Calculated properties

r2SCAN+rVV10 on rev-vdW-DF2 geometries predicts that an ordered monolayer of the carboxylic acid C12H25NO2 (R-COOH → RCOO* + H*, R = 11-aminoundecyl, H* on a surface anion) on clean GaN(10-10) surface (surface density 3.04 molecules per nm², 1 in each cell) (remark: not checked against measurements) has a reaction energy per molecule relative to the uncoated surface and gas-phase molecules (negative = favorable) of -4.62 eV.

r2SCAN+rVV10 predicts that the band of the rock of CH3 bonded to Ga (the higher in wavenumber of 2 such; 2 modes per cell) at the reacting site before the step O-GaMe2* + H2O → O-GaMe(OH)* + CH4 (earlier: GaMe3 binds at O-H and loses Me as CH4) on InGaZnO4 (amorphous, surface OH: 6.9 nm⁻²) (simulation cell of 1.2 nm²) (remark: such values missed their lab check in r2SCAN+rVV10; one small patch, and a learned potential made the glass) has an intensity-weighted band centre (harmonic) of 758 1/cm and a harmonic wavenumber ν̃ of the deuterated analogue (D instead of H) of 601 1/cm.

RPBE//rev-vdW-DF2 gives AlI3* dissociation into AlI2* and I* on Al-terminated Al3Ti(110) with 15.0 preadsorbed F atoms per nm² (A = 1.4 nm²) (remark: the layer has a lower arrangement that the search missed; the surface itself rearranges; the layer rearranges into a higher form than its reference, and a lower one may exist; may include a further rebuilding of the surface; only an estimate, as no saddle converged; it binds differently on the clean surface) a transition-state energy relative to that on the clean surface, both referenced to the gas phase of 2.70 eV.

r2SCAN+rVV10 gives GaCl3 adsorbed on bare monoclinic HfO2(-111) (coverage 0.76 per nm², intact) (remark: not checked against measurements; counts from the monomer, though the vapour can be largely dimers) an energy of adsorption, negative when adsorption is favorable of -3.06 eV.

DD-PBE0 on HSE06 geometries gives a Zn_Al-Zn_Al pair in corundum (alumina) (charge +1, spin 3/2, about C1 symmetry, nucleus: Zn with 6 O at 1.92 to 2.14 Å, part of the defect, 2.05 Å from the atom with the most spin) (remark: the ground state is unsure; the isotropic part lacks core polarization) an a_iso(⁶⁷Zn) of -42.0 MHz and a ⁶⁷Zn dipolar hyperfine coupling T (A∥ = a_iso + 2T) of 2.36 MHz.

DD-PBE0 on HSE06 geometries gives Se on Si's site next to interstitial Ni in diamond cubic Si (Fd-3m) (charge +1, spin 1/2, about Cs symmetry, nucleus: Si with 4 Si at 2.35 to 2.36 Å, 9.17 Å from the atom with the most spin) (remark: probably depends on the cell's size) an atomic spin population (Voronoi partitioning) of 0.010 electrons.

r2SCAN meta-GGA predicts that an O atom (bonded to 1 Ga and 2 Zn; 3.36 Å from the defect) at an O vacancy holding one H (charge -1; as H on metal; the missing O was bonded to 4 Zn; nearest metals Zn at 1.6 Å, Zn at 1.8 Å, Zn at 1.8 Å, Zn at 2.5 Å and Zn at 3.4 Å) in non-crystalline Ga-Zn oxide of metal composition Ga:Zn = 1:5 (remark: such values missed their lab check; a learned potential made the glass; metals trap two of the electrons, and in HSE06 such forms are almost never as stable as charge +1) has an electric quadrupole coupling constant C_Q of the O-17 nucleus of 4.34 MHz and an asymmetry parameter of the nuclear quadrupole interaction of 0.71.

RPBE ΔSCF on r2SCAN+rVV10 geometries predicts that a Bi atom (bonded to 3 Cu of the surface) of reacted BiCl3 (split into Bi (on Cu) and 3 × Cl (on Cu)) on clean Cu(111) surface (1.14 nm⁻² coverage) (remark: not checked against measurements; other products may be lower) has a XPS chemical shift of Bi 4f7/2 vs. Bi bonded to 3 Cl in BiCl3(g) (adsorbate-free surface work function added) of -5.52 eV.

B2GP-PLYP-D3(BJ)//ωB97X-D3(BJ) gives the gas-phase dissociative ionization e⁻ + SiMe(NMe2)2 → SiMe(NMe2) + NMe2⁺ (rearranged) + 2 e⁻ (remark: not checked against measurements) a thermochemical onset at 0 K of 8.00 eV.

B3LYP-D4/C-PCM with no outer waters predicts that [Mn(HSO4)(H2O)5]⁺ dissolved in water (octahedral, sextet, ligand bound by 1 sulfuryl O, protonated at sulfuryl O; ligand, in any protonation state: sulfate) has a manganese–sulfuryl O bond length of 2.198 Å, a length of the shortest Mn–OH₂ bond of 2.193 Å and a Mn–H2O bond length (max) of 2.294 Å.

DFT (PBEsol) predicts that layered hexagonal (held flat) GaN with Be on 8.33% of the cation sites and Ti on 8.33% of the cation sites (stress-free, one quasi-random Ga40Be4Ti4N48 cell) (remark: not checked against measurements) has an energy referenced to the wurtzite polymorph of 352.8 meV per formula unit.

LAK on r2SCAN geometries predicts that a Zn atom (bonded to 4 O; 2.96 Å from the defect) at an O vacancy (charge +2; the missing O was bonded to 2 In and 1 Ga; nearest metals Ga at 2.2 Å, In at 2.3 Å, In at 2.4 Å, Zn at 3.0 Å and In at 3.0 Å) in amorphous In-Ga-Zn oxide (In:Ga:Zn = 4:1:1) (remark: such values missed their lab check; a learned potential made the glass; includes a lasting rearrangement of the glass) has a ⁶⁷Zn NQCC (C_Q) of 28.3 MHz.

r2SCAN meta-GGA predicts that Al at the Σ7 (321)[-111] symmetric tilt grain boundary in fcc Ir (one solute atom per 0.83 nm²) (remark: this method missed its lab check) has an energy change on moving the solute from a substitutional site in bulk Ir to the most stable segregation site of -0.08 eV.

r2SCAN on HSE06 geometries gives a F_O-H_i pair in hafnon (hafnium silicate) (defect charge -1, electron spin 1/2, point symmetry ~C1) (remark: this charge is never the stable one) a net spin magnetization summed over all F sites of 0.03 electrons, a net spin magnetization summed over all H sites of 0.07 electrons, a net spin magnetization summed over all Hf sites of 0.64 electrons, a net spin magnetization summed over all O sites of 0.21 electrons and a net spin magnetization summed over all Si sites of 0.05 electrons.

rev-vdW-DF2 predicts that the band of the antisymmetric Ru-C stretch of CH bonded to two C and Ru (mixed with the skeletal bend at CH bonded to two C and Ru; one mode per cell) at the reacting site before the step O-Ru(C5H5)* + H2O + H2O → O-Ru(OH)* + CpH + H2O (earlier: RuCp2 binds at O-H and loses Cp as CpH) on α-cristobalite SiO2(101) with 4.9 single silanols per nm² (1.6 nm² cell) (remark: not checked against measurements) has an IR band intensity per simulation cell (electric field along the surface normal) of 1.6 km/mol.

LAK with a full core hole on r2SCAN geometries gives an O atom (neighbours Zn at 2.03 Å (which has 5 O), In at 2.09 Å (3 O), In at 2.11 Å (5 O), Zn at 2.14 Å (4 O); 2.93 Å from the defect) at an O vacancy (charge 0; the missing O was bonded to 3 In and 1 Zn; nearest metals In at 1.2 Å, Zn at 2.1 Å, In at 2.3 Å, In at 3.1 Å and In at 3.2 Å) in non-crystalline In-Zn oxide of metal composition In:Zn = 1:2 (remark: such values missed their lab check; a learned potential made the glass; the structure isn't a minimum in HSE06) a defect-induced shift of the same atom's O K-edge onset of -0.44 eV and an O K-edge absorption centroid shift relative to the same atom without the defect of 0.11 eV.

r2SCAN meta-GGA gives Mn substitution for Mo at the (103)[010] symmetric tilt GB in C11b-type MoSi2 (segregation site: most open Mo, boundary area per solute atom = 0.99 nm²) (remark: not checked against measurements) a segregation energy E_seg (zero: solute substituting in bulk MoSi2, negative: bound) of -0.26 eV.

HSE06 (partly with r2SCAN force constants) + T-matrix and Boltzmann transport gives the Ir_C defect in 4H-silicon carbide (4H structure, iridium relaxes away from the quasi-cubic carbon site, net charge -1, ignoring scattering by free carriers, mean over all directions) (remark: the same calculation in r2SCAN missed its lab check on dopants that give free carriers; the defect's scattering is probably a little low; rough, as it's largely extrapolated to long waves; from a small supercell, whose images affect the defect strongly) a lattice thermal conductivity at 300 K for a defect concentration of 1 × 10²¹ cm⁻³ of 31.7 W/m·K.

r2SCAN+rVV10 predicts that Cl2 adsorbed on bare Pd(111) (coverage 0.95 per nm², reacted: split into 2 × Cl (on Pd), 1 Cl-Cl bond opened) has a QTAIM net charge on the adsorbate's original atoms of -0.80 e and a work function change upon adsorption of 0.12 eV.

LAK with a full core hole on r2SCAN geometries predicts that an O atom (neighbours Ga at 1.87 Å (which has 4 O), Ga at 1.87 Å (4 O), Ga at 2.07 Å (3 O); 3.14 Å from the defect) at an O vacancy (charge 0; the missing O was bonded to 3 Ga; nearest metals Ga at 1.4 Å, Ga at 1.5 Å, Ga at 2.8 Å, Ga at 3.4 Å and Ga at 3.6 Å) in amorphous Ga-Zn oxide (Ga:Zn = 2:1) (remark: such values missed their lab check; a learned potential made the glass; includes a lasting rearrangement of the glass) has a defect-induced shift of the same atom's O K-edge onset of -0.72 eV and an O K-edge absorption centroid shift relative to the same atom without the defect of -0.04 eV.

r2SCAN meta-GGA gives a Mg_Sc-N_O pair in cubic scandium oxide (charge +3, C1 symmetry, local vibrational mode: the highest of 2, mainly a stretch of O-N) (remark: its lab check passed, but had no case like this) a change in harmonic vibrational frequency on ¹⁵N labelling of the ¹⁴N atom of the defect of -22.7 1/cm and a Δω_harm (¹⁶O → ¹⁸O at an O site 1.34 Å from the defect N) of -20.5 1/cm.

r2SCAN molecular dynamics gives the recoil ejection of AlF from the surface of initially adsorbate-free Al(100) slab with F added at an areal density of 3.1 nm⁻² (single trajectory, recoil energy 8.665 eV, whole AlF group kicked along the outward surface normal, 3 Al–F bonds to the surface, group's Al atom 1.62 Å below the topmost atom, 1.27 nm² cell, 0 K) a potential energy gain after 8.83 fs of 1.55 eV, a potential energy gain after 20.6 fs of 4.32 eV, a potential energy gain after 35.71 fs of 6.11 eV, a potential energy gain after 182.38 fs of 4.32 eV, a potential energy gain after 199.02 fs of 5.48 eV and a potential energy gain after 335.87 fs of 4.85 eV.

RPBE//rev-vdW-DF2 gives SiH3N(CH3)2* → SiH2N(CH3)2* + H* over Si-terminated CoSi2(111) in the presence of 0.7 iPr-DAD per nm² (1.49 nm² cell, iPr-dad: 1,4-diisopropyl-1,4-diazabutadiene) (remark: any barrier to entering the layer is left out; the saddle is mainly another motion than the bond's breaking) an E_a,app (from the gas-phase reactant) of 0.75 eV.

DFT (PBEsol) gives SrHfO3 (perovskite, 8 f.u.) with 1 Bi-for-Sr and 1 Na-for-Sr substitutions (lowest-energy configuration found, zero stress, space group P1, pseudocubic axes a ≤ b ≤ c, single-domain response at 0 K and constant strain) (remark: the same calculation in r2SCAN+rVV10 missed its lab check; a very soft mode makes the permittivity uncertain along one axis; functionals give different space groups; the cell is polar, so this may be a frozen ferroelectric's response) an average static dielectric constant of 57.1, a static dielectric constant ε_0 in the a direction of 52.4, a static permittivity in the b direction of 40.4 and a static ε_r along c of 78.6.